Formula, Symmetry, Method, Remark, Result
tetragonal Fe2InO, I4_1/amd, CHGNet 0.3.0 (machine-learned potential), not the ground state, shear modulus (Hill average) 7.70 GPa; Young's modulus (Hill average) 22.41 GPa; Poisson's ratio (Hill average) 0.456; longitudinal speed of sound in a polycrystal 4.021 km/s; transverse speed of sound in a polycrystal 1.149 km/s; elastic Debye temperature 150.9 K
PbHg2STe2, P3m1, SG4, -, shear modulus (Hill average) 11.52 GPa; Young's modulus (Hill average) 30.55 GPa; elastic constant C11 64.03 GPa; elastic constant C12 40.77 GPa; elastic constant C13 9.86 GPa; elastic constant C33 37.12 GPa
monoclinic MoNbS8Sn2, C2/m, MACE-MPA-0 (machine-learned potential), -, shear modulus (Hill average) 22.68 GPa; Young's modulus (Hill average) 56.86 GPa; Poisson's ratio (Hill average) 0.254; longitudinal speed of sound in a polycrystal 4.039 km/s; transverse speed of sound in a polycrystal 2.321 km/s; elastic Debye temperature 272.1 K
Mn15Co, Cmmm, SevenNet-0 (machine-learned potential), doubtful, shear modulus (Hill average) 46.07 GPa; Young's modulus (Hill average) 130.3 GPa; Poisson's ratio (Hill average) 0.414; longitudinal speed of sound in a polycrystal 6.104 km/s; transverse speed of sound in a polycrystal 2.335 km/s; elastic Debye temperature 356.2 K